When an In atom (bonded to 6 O; 3.91 Å from the defect) at an O vacancy (charge +2; the missing O was bonded to 1 In, 1 Ga and 1 Zn; nearest metals Zn at 2.3 Å, Zn at 2.8 Å, Ga at 3.0 Å, Ga at 3.0 Å and In at 3.2 Å) in non-crystalline InGaZnO₄ formed by cooling at 3 kelvin per picosecond is calculated with LAK on r2SCAN geometries (remark: such values missed their lab check, which had only other elements; a learned potential made the glass), the ¹¹⁵In quadrupole coupling C_Q (eQV_zz/h) is 198 MHz.